Simulation summary

MgTiRhPt (space group P-42m)
functional: MS-B86bl
remark: doubtful: it includes the strain energy of another functional's geometry
enthalpy of formation: -0.83 eV atom⁻¹

Cu$_{2}$Yb (space group P6$_{3}$/mmc, #194), neutral $\mathrm{Va_{Cu}}$ (site 1 of 2), 36-atom cell
functional: DFT (r2SCAN)
remark: doubtful: the average over energy may be far from the value at the Fermi level itself, and can even change the other way
D(E) averaged from about 0.4 eV below to about 0.4 eV above E$_{F}$: 2.896 states/eV per atom

Hf$_{2}$Te$_{6}$Ti (space group C2/m, #12), two-dimensional structure, 1 layer
functional: optB88-vdW
remark: doubtful: it includes the strain energy of another functional's geometry
enthalpy of formation: -0.71 eV atom⁻¹

AsAuSr (11$\bar{2}$0) (space group P$\bar{6}$m2, #187), 4.4 Å film
functional: optPBE-vdW
remark: doubtful: it includes the strain energy of another functional's geometry
surface energy γ: 0.83 J/m^2

IrK$_{2}$O$_{4}$ (space group C2/m, #12)
functional: r2SCAN+D3(BJ)
remark: doubtful: it includes the strain energy of another functional's geometry
enthalpy of formation: -1.31 eV atom⁻¹

diantimony triselenide (Sb$_{2}$Se$_{3}$) (space group P2$_{1}$/m, #11), (010) face, 4.0 Å film
functional: HISS
electron affinity (EA): 3.42 eV
experimental value: Sb2Se3 (Pnma): electron affinity = 4.15 eV

NiSe$_{6}$V$_{2}$ (space group C2/m, #12), $\mathrm{Sn_{V}}$, 1 in 6
functional: MS-B86bl
D(E) averaged from about 0.4 eV below to about 0.4 eV above E$_{F}$: 0.394 states/eV per atom

CrAl2 (space group I41/amd), (001) surface, 11.5 Å film
functional: DFT (PBEsol)
D(E) averaged from about 0.2 eV below to about 0.2 eV above E$_{F}$: 0.654 states/eV per atom
spin polarization ratio near the Fermi energy: 21.97 %
maximum site-projected spin moment: 2.857 μB

Al$_{4}$As$_{7}$Ga$_{3}$ (space group I$\bar{4}$m2, #119)
functional: CAM-B3LYP
calculated largest gap near E$_{F}$: 4.422 eV
calculated HOMO-LUMO energy gap ΔE$_{HL}$: 4.422 eV

Al$_{2}$LiSc$_{2}$ (space group P4/mbm, #127)
functional: hybrid DFT (HSE06)
calculated E$_{g}$: 0.00 eV

ordered HgS$_{0.25}$Se$_{0.75}$ (space group Pmn2$_{1}$, #31), $\mathrm{As_{Se}}$ (site 1 of 2), 1 in 12
functional: DFT (PBEsol)
substitution energy E$_{sub}$: 1.21 eV

RhCo2Al4 (space group R-3m), (11-20) surface, 10.2 Å film
functional: HSE12
remark: doubtful: it includes the strain energy of another functional's geometry
surface energy γ: 1.97 J/m^2

CuNiYZn (11$\bar{2}$0) (space group R3m, #160), 6.2 Å film
functional: rMS-RPBEl
D(E) averaged from about 0.2 eV below to about 0.2 eV above E$_{F}$: 0.504 states/eV per atom

Au$_{3}$Hf$_{2}$ (100) (space group P4/nmm, #129), 8.8 Å film
functional: DFT (PBEsol)
D(E) averaged from about 0.2 eV below to about 0.2 eV above E$_{F}$: 0.578 states/eV per atom

calcium difluoride (CaF$_{2}$) (space group Fm$\bar{3}$m, #225), (311) face, 11.4 Å film
functional: hybrid DFT (HSE06)
calculated minimum direct energy gap: 7.572 eV
experimental value: bulk CaF2 (fluorite, Fm-3m): smallest direct gap = 11.7 eV (single crystal, Γ15-Γ1 interband transition, above exciton peak, reflection spectra)

NiScZn$_{3}$ (space group Pm$\bar{3}$m, #221), neutral $\mathrm{Zn_{i}}$, 30-atom cell, from the pure elements
functional: hybrid DFT (HSE06)
remark: doubtful: it includes the strain energy of another functional's geometry
ΔE$_{f}$: 1.00 eV